Calculated properties

A Zn atom (neighbours O at 1.94, 1.96 and 1.97 Å; nearest metal Ga at 2.81 Å; 2.0 Å from the defect) at an O vacancy (charge +1; the missing O was bonded to 1 In, 1 Ga and 1 Zn; nearest metals Ga at 1.5 Å, Zn at 2.0 Å, In at 2.4 Å, Zn at 3.0 Å and In at 3.6 Å) in InGaZnO4 in a low-density amorphous state at 5.24 g/cm³ was studied in HSE06 on r2SCAN geometries (remark: a learned potential made the glass; this form is never the stable one in HSE06), where its net s spin on the atom (in its PAW sphere) equals 0.031 electrons, its net p spin on the atom (in its PAW sphere) equals 0.036 electrons and its net d spin on the atom (in its PAW sphere) equals 0.021 electrons.
the Si vacancy on Si-terminated fluorite CoSi2(311) (bulk-terminated, minimum-surface-energy termination) was studied in RPBE (remark: the same calculation in r2SCAN missed its lab check on pure metals' adatoms; this ideal face wouldn't be stable in equilibrium), where its migration barrier (along [0-11]) equals 0.39 eV and its activation energy of diffusion, formation plus migration (along [0-11], stoichiometric crystal at 300 °C) equals 0.69 eV.
Within HSE06-D3(BJ)//r2SCAN+rVV10 with a ωB97M-V cluster correction, the etch step (*N)2(*NH)GeF + HCl(g) → (*N)2GeClF···*NH2 (HCl adding across the Ge-N back bond (to *NH); Ge in place of the reacting Si atom) on β-Si3N4(0001) with surface group densities of 6.0 nm⁻² for NH2 and 6.0 nm⁻² for NH (simulation box with 1.50 nm² in-plane area) (remark: not checked against measurements; a proton is already shared or passed in the adsorbed state) is found to have an adsorption energy before reaction (negative if bound) of -0.88 eV.
Within HSE06 (partly with r2SCAN force constants) + T-matrix and Boltzmann transport, Ge on the B site (Ge_B) in zinc-blende boron phosphide (charge state +1, free-carrier scattering neglected, defect concentration 1 × 10²⁰ cm⁻³, T = 300 K, RTA) (remark: the same calculation in r2SCAN missed its lab check on dopants that give free carriers; from a small supercell, whose images affect the defect strongly) is found to have a phonon frequency (below which 50% of the heat is carried) of 3.4 THz and a phonon mean free path (below which 50% of the heat is carried) of 390 nm.
the gas-phase dissociative electron attachment e⁻ + GeMe3(NEtMe) → GeMe3 + NEtMe⁻ was studied in r2SCAN-D4//ωB97X-D3(BJ) (remark: not checked against measurements), where its thermochemical threshold energy at 0 K equals 2.39 eV.
Within LAK on r2SCAN+rVV10 geometries, 2H-MoSe2 (P63/mmc) with V on 2% of the Mo sites (3.2×10²⁰ cm⁻³) (bulk layered crystal, periodic array of neutral dopants, at the undoped r2SCAN+rVV10 lattice, no spin-orbit coupling) (remark: not checked against measurements) is found to have an energy of the conduction valley at 0.25 of the way from K to H relative to the band edge (undoped host) of 0.172 eV, a change on doping in the energy of the conduction valley at 0.25 of the way from K to H relative to the band edge of -0.010 eV, a depth of the valence valley at K below the valence band edge (undoped host) of 0.315 eV and a change on doping in the depth of the valence valley at K below the valence band edge of -0.037 eV.
the reaction AlH2* → AlH* + H* on Pt(111) was studied in rev-vdW-DF2 (remark: this method puts whole depositions too far uphill; a bond is so stretched that an adsorbate may be little more than its pieces), where its reaction energy (each species adsorbed separately) equals -0.49 eV.
The reaction HfCl4 → HfCl3* + Cl* at a full inhibitor layer of butanethiol (bound by BuSH + OH* → C4H9S* + H2O; 5.7 per nm²) on wurtzite CoO(0001) with 5.7 bridging OH per nm² (a model of cobalt's native oxide) (1.40 nm² cell, gas at 10 Pa) was studied in transition-state theory on r2SCAN+rVV10 (remark: not checked against measurements; a structure isn't fully relaxed; from a constrained structure, not a true saddle; the final products' energy is unknown; with estimated vibrations), where its log10 of the net rate per site in s⁻¹, ignoring competing reactions (150 °C) equals -34.9, its log10 of the net rate per site in s⁻¹, ignoring competing reactions (250 °C) equals -28.4 and its log10 of the net rate per site in s⁻¹, ignoring competing reactions (350 °C) equals -24.0.
The (375) face of cubic TiN (titanium nitride) in Fm-3m (unreconstructed, vicinal to N-ended (111), lowest-energy edge termination in PBEsol at midway chemical potentials, whose least coordinated atom is N with 3 neighbours, with 1 fewer N atom per period than the crystal and its terraces would have) was studied in LDA on rescaled PBEsol geometries (remark: not checked against measurements), where its surface energy (chemical potentials midway between the pure elements' limits) equals 3.31 J/m2.
Within r2SCAN + T-matrix and Boltzmann transport, a Cl interstitial (Cl_i) in 3C-silicon carbide in F-43m (1E20 defects/cc, defect charge +1, free-carrier scattering off) (remark: this method missed its lab check on dopants that give free carriers; the defect's scattering is probably a little low; may not be converged in the phonon mesh) is found to have a lattice thermal conductivity at 300 K (with only the defect's force-constant change, as if it had no mass) of 313 W/(m K).
Within GGA-PBEsol, Sc-doped t-HfO2 (P42/nmc) with 6.25% cation substitution, 1.56% charge-compensating and 3.12% uncompensated O vacancies per O site (zero pressure, one Hf30Sc2O61 SQS) (remark: not checked against measurements; the tetragonal cell is distorted, and is tetragonal only on average) is found to have a mean optical permittivity of 5.52.
The etch step *Hf + *OH + HCl(g) + H2O(g) → *Hf-Cl + H2O(g) + H2O(g) (HCl turning OH into H2O, with H2O as the proton's relay) on OH-covered m-HfO2(001) with 7.6 nm⁻² bridge-bonded OH (periodic surface cell, 1.06 nm² in area) was studied in ωB97M-V//r2SCAN+rVV10 (remark: not checked against measurements; a better way to the gas may need less; no saddle was found), where its overall barrier (largest rise from any state to a later one, desorption included) equals 2.01 eV.